{"formula": "interface between VNi2Ga and Ge(110)", "xc": "r2SCAN", "interfacial energy per unit area (γ_int) [J/m²]": 0.76}